Calculated properties

La3Mg2Zn (P4/mmm) by r²SCAN => unscreened Drude plasma frequency ħω_p 3.02 eV, lowest plasmon energy 4.84 eV, optical transparency window width ΔE above the plasmon 0.00 eV, plasmonic figure of merit −ε′/ε″ at 633 nm 0.30, solar-weighted absorptance of an optically thick sample 38 %, daylight transmittance of a 10 nm film 25 %
YScSb2 (P4/mmm) by r2SCAN+rVV10 => PDOS(E_F) of yttrium 4d orbitals per eV per atom of Y 0.14, PDOS(E_F) of scandium 3d orbitals per eV per atom of Sc 0.18, PDOS(E_F) of antimony 5s orbitals per eV per atom of Sb 0.001, PDOS(E_F) of antimony 5p orbitals per eV per atom of Sb 0.082
Y2Rh3Ir2B4 (Fmmm) by r²SCAN => mean Bader charge on yttrium atoms 1.80 e, mean Bader charge on rhodium atoms -0.65 e, mean Bader charge on iridium atoms -0.65 e, mean Bader charge on boron atoms -0.09 e
MgPdAuGa (F-43m) by r²SCAN => compression modulus 122 GPa
KPa2S3 (P6_3/mmc) by r²SCAN => absolute local spin moment on Pa including SOC 0.09 Bohr magnetons, net spin moment μ_S from a spin-orbit calculation 0.21 μB per formula unit
CaPtZn2Si (Imm2) by r²SCAN => σ_abs/V for a small spherical nanoparticle in water at λ = 400–700 nm 29 μm²/μm³, σ_abs/V for a small spherical nanoparticle in water at λ = 700–1350 nm 5.3 μm²/μm³
InTe (Pm-3m) by r2SCAN+rVV10 => shear modulus G 5.6 GPa, modulus of elasticity 16.1 GPa, Poisson's ratio (μ) 0.44, D_calc 7.17 g/cc, bulk modulus 46.3 GPa, universal elastic anisotropy index 15 [lab value: bulk modulus = 90.2 GPa (8-coordinate, high-pressure phase); InTe (tetragonal, I4/mcm): density = 6.29 g/cm³]
CuPaBO5 (C2/c) by r²SCAN => electron effective mass m_e* at 16° from the (001) normal 6.2 mₑ, m_e* along b 9.5 mₑ, electron effective mass at 16° from the a axis 11 mₑ